A neutral oxygen vacancy defect (VO) (next to 2 Ti) in Sr3Ti2AlO9 (P-3m1, no. 164) (45-atom host supercell, chemical potentials taken from the elemental phases) was studied in BEEF-vdW (remark: doubtful: it includes the strain energy of another functional's geometry), where its E_f equals 0.16 eV.
Within rVV10, a free-standing 2D crystal of InAlTe3 (R3m, no. 160) (layer count 2) is found to have a cleavage energy Ecl of 0.48 J/m2.
Within r2SCAN, NbAl (P4/nmm, no. 129) is found to have a volume per atom of 17.3 Å³/atom.
Within r2SCAN, scandium replacing titanium (ScTi) in Ti2Co3Ni (R-3m, no. 166) (1 of 8 replaced) is found to have a degree of spin polarisation around EF of -27.85 %, a M_tot per cell of 11.23 μ_B and a largest local magnetic moment (spin contribution) of 1.605 μ_B.
Within v2-sregTM, the (10-10) surface of Hf3Ir2CuAl3 (P-62m) (6.2 Å film) is found to have an electron work function of 4.25 eV.
Within r2SCAN, HfSc5Au8 (Cmmm) is found to have an average distance between Hf and its 5 nearest neighbours of 2.896 Å.
Within r2SCAN, Cr4NiGaS8 (I-4m2, no. 119) is found to have a lattice constant a of 7.011 Å and a unit-cell edge length c of 9.915 Å.
Within HSE06, a (100)-oriented slab of RhPd4Ni4 (roughly 8 angstroms thick, using the ordered phase's crystallographic axes, outermost nickel atoms replaced by gold) is found to have a mean density of states in a window of roughly ±0.2 eV centred on EF of 0.286 states/eV per atom, a degree of spin polarisation around EF of -35.62 % and a largest local magnetic moment (spin contribution) of 1.298 μ_B.